Calculated properties

cadmium selenide (CdSe) (space group No. 216), stretched along [111], otherwise unconstrained / r2SCAN / true stress at 15% elongation: 8.48 GPa / true stress at 16.4% elongation: 8.64 GPa / true stress at 17.5% elongation: 8.64 GPa / true stress at 18.1% elongation: 8.37 GPa / true stress at 18.8% elongation: 8.10 GPa / true stress at 20% elongation: 7.28 GPa
silicon (Si) (space group No. 194), hexagonal-diamond structure, in tension along [0001], other stresses relaxed / r2SCAN / true stress at 15% elongation: 21.1 GPa / true stress at 17.5% elongation: 21.4 GPa / true stress at 20% elongation: 21.2 GPa / true stress at 22.5% elongation: 20.2 GPa
aluminum antimonide (AlSb) (space group No. 216), stretched along [110], otherwise unconstrained / PBEsol / true stress at 1% elongation: 0.75 GPa / true stress at 2.5% elongation: 1.83 GPa / true stress at 5% elongation: 3.46 GPa / true stress at 7.5% elongation: 4.91 GPa / true stress at 10% elongation: 6.16 GPa / true stress at 12.5% elongation: 7.23 GPa
vanadium (V) (space group No. 229), stretched along [111], otherwise unconstrained / RPBE (remark: past the first instability in r2SCAN) / true stress at 27.5% elongation: 26.3 GPa / true stress at 30% elongation: 27.9 GPa / true stress at 32.5% elongation: 29.2 GPa / true stress at 35% elongation: 30.1 GPa / true stress at 37.5% elongation: 30.4 GPa / true stress at 40% elongation: 29.7 GPa
scandium trialuminide (Al3Sc) (space group No. 221), L12 structure, confined uniaxial strain perpendicular to (110), laterally clamped cell / RPBE (remark: past the first instability in r2SCAN) / true stress at 24% elongation: 12.7 GPa / true stress at 27% elongation: 13.1 GPa / true stress at 30% elongation: 13.4 GPa / true stress at 33% elongation: 13.7 GPa / true stress at 36% elongation: 13.7 GPa / true stress at 39% elongation: 13.6 GPa
ZrSi2 (space group Cmcm), C49 structure, axes c < a < b, in tension along [100], other stresses relaxed / PBEsol / true stress at 1% elongation: 1.94 GPa / true stress at 2.5% elongation: 4.69 GPa / true stress at 5% elongation: 9.04 GPa / true stress at 7.5% elongation: 12.9 GPa
gallium(III) nitride (GaN) (space group No. 186), ordered substitutional alloy with B occupying 1/8 of the Ga sites, hexagonal wurtzite, P3m1-symmetric Ga7BN8 cell with no net charge, stretched along [0001], free of lateral and shear stress / PBEsol / true stress at 1% elongation: 3.75 GPa / true stress at 2.5% elongation: 9.28 GPa / true stress at 5% elongation: 17.9 GPa / true stress at 6.2% elongation: 21.7 GPa / true stress at 7.5% elongation: 25.1 GPa / true stress at 8.8% elongation: 27.7 GPa
germanium (Ge) (space group No. 227), ordered substitutional alloy with Bi occupying 1/16 of the Ge sites, Ge15Bi (F-43m), uncharged cell, stretched in the [111] direction with all other strains free to relax / r2SCAN / true stress at 1% elongation: 0.77 GPa / true stress at 2.5% elongation: 2.13 GPa / true stress at 5% elongation: 4.50 GPa / true stress at 7.5% elongation: 6.66 GPa / true stress at 10% elongation: 8.59 GPa / true stress at 11.2% elongation: 9.33 GPa
zinc telluride (ZnTe) (space group No. 216), stretched along [100], otherwise unconstrained / RPBE / true stress at 1% elongation: 0.37 GPa / true stress at 2.5% elongation: 0.98 GPa / true stress at 5% elongation: 2.03 GPa / true stress at 7.5% elongation: 3.10 GPa / true stress at 10% elongation: 4.20 GPa / true stress at 12.5% elongation: 5.29 GPa
zirconium(IV) sulfide (ZrS2) (space group No. 164), 1T phase, [0001] uniaxial tensile loading, remaining stresses relaxed to zero / optB88-vdW / true stress at 15% elongation: 1.64 GPa / true stress at 17.5% elongation: 1.58 GPa
tungsten (W) (space group No. 229), ordered substitutional alloy with Mo occupying 1/16 of the W sites, charge-neutral W15Mo cell with Pm-3m symmetry, uniaxial tensile loading along [100], all other stress components relaxed to zero / r2SCAN / true stress at 15% elongation: 32.3 GPa / true stress at 17.5% elongation: 32.2 GPa / true stress at 20% elongation: 29.6 GPa
niobium trialuminide (NbAl3) (space group No. 139), D0₂₂, strain along the (100) normal only, in-plane cell frozen / RPBE / true stress at 1.2% elongation: 2.78 GPa / true stress at 3% elongation: 6.67 GPa / true stress at 6% elongation: 12.4 GPa / true stress at 9% elongation: 17.2 GPa / true stress at 12% elongation: 21.0 GPa / true stress at 15% elongation: 24.0 GPa
WC (space group P-6m2), WC-type structure, in uniaxial strain normal to (10-10), lateral lattice held / RPBE / true stress at 18% elongation: 67.3 GPa / true stress at 21% elongation: 68.5 GPa / true stress at 24% elongation: 67.0 GPa
zirconium monocarbide (ZrC) (space group No. 225), stretched along [111], otherwise unconstrained / r2SCAN / true stress at 1% elongation: 3.99 GPa / true stress at 2.5% elongation: 9.99 GPa / true stress at 5% elongation: 19.9 GPa / true stress at 7.5% elongation: 29.3 GPa / true stress at 10% elongation: 38.2 GPa / true stress at 12.5% elongation: 46.3 GPa
silicon dioxide (SiO2) (space group No. 136), rutile-type, pulled along [100] with all other stress components at zero / r2SCAN / true stress at 1% elongation: 3.35 GPa / true stress at 2.5% elongation: 8.28 GPa / true stress at 5% elongation: 15.9 GPa / true stress at 7.5% elongation: 22.7 GPa / true stress at 10% elongation: 28.1 GPa
palladium (Pd) (space group No. 225), stretched along [100], otherwise unconstrained / PBEsol (remark: past the first instability in r2SCAN) / true stress at 22.5% elongation: 24.3 GPa / true stress at 25% elongation: 25.7 GPa / true stress at 27.5% elongation: 26.8 GPa / true stress at 30% elongation: 27.6 GPa / true stress at 32.5% elongation: 28.1 GPa / true stress at 35% elongation: 28.4 GPa
aluminum arsenide (AlAs) (space group No. 216), [100] tensile test under a steady hydrostatic tensile preload of 2 GPa, otherwise free to deform, stress and strain zeroed after preloading / RPBE / true stress at 1% elongation: 0.72 GPa / true stress at 2.5% elongation: 1.84 GPa / true stress at 5% elongation: 3.80 GPa / true stress at 7.5% elongation: 5.81 GPa / true stress at 10% elongation: 7.81 GPa / true stress at 12.5% elongation: 9.77 GPa
Cu3Sn (space group Pmmn), D0a structure, axes b < c < a, in tension along [100], other stresses relaxed / RPBE / true stress at 1% elongation: 0.82 GPa / true stress at 2.5% elongation: 1.92 GPa / true stress at 5% elongation: 3.31 GPa / true stress at 7.5% elongation: 4.23 GPa / true stress at 8.8% elongation: 4.65 GPa / true stress at 10% elongation: 4.92 GPa
CuBe (space group Pm-3m), in tension along [111], other stresses relaxed / PBEsol / true stress at 1% elongation: 3.05 GPa / true stress at 2.5% elongation: 7.10 GPa / true stress at 5% elongation: 12.8 GPa / true stress at 7.5% elongation: 17.1 GPa / true stress at 10% elongation: 20.4 GPa
titanium trialuminide (TiAl3) (space group No. 139), D0₂₂, uniaxial tension along [110], other stresses relaxed / RPBE / true stress at 15% elongation: 17.8 GPa / true stress at 17.5% elongation: 18.2 GPa / true stress at 20% elongation: 17.7 GPa
molybdenum (Mo) (space group No. 229), ordered substitutional alloy with Te occupying 1/16 of the Mo sites, charge-neutral Mo15Te cell with Pm-3m symmetry, uniaxial tensile loading along [100], all other stress components relaxed to zero / RPBE / true stress at 1% elongation: 2.65 GPa / true stress at 2.5% elongation: 6.30 GPa / true stress at 5% elongation: 11.6 GPa / true stress at 7.5% elongation: 16.0 GPa / true stress at 10% elongation: 18.8 GPa / true stress at 12.5% elongation: 20.1 GPa
tin (Sn) (space group No. 141), β-tin-type (A5) structure, tensile loading along [100] with all remaining stresses relaxed to zero / RPBE (remark: so low a stress is rough, and there may be a later peak; the structure may change to another form before the highest stress) / true stress at 1.38% elongation: 0.09 GPa / true stress at 1.75% elongation: 0.10 GPa
copper (Cu) (space group No. 225), ordered substitutional alloy with Mn occupying 1/16 of the Cu sites, Cu15Mn (neutral, Im-3m), loaded in tension along [110] with the transverse and shear stresses relaxed / PBEsol / true stress at 1% elongation: 1.45 GPa / true stress at 2.5% elongation: 3.19 GPa / true stress at 5% elongation: 4.95 GPa / true stress at 6.2% elongation: 5.31 GPa / true stress at 7.5% elongation: 5.39 GPa / true stress at 8.1% elongation: 5.35 GPa
aluminum nitride (AlN) (space group No. 216), stretched along [100], otherwise unconstrained / RPBE / true stress at 15% elongation: 36.8 GPa / true stress at 17.5% elongation: 43.6 GPa / true stress at 20% elongation: 50.1 GPa